HfTi7Zn4N4 (space group Aem2), far pair / optB86b-vdW / near-Fermi-level density of states (DOS, window half-width ≈ 0.4 eV): 0.543 states/eV per atom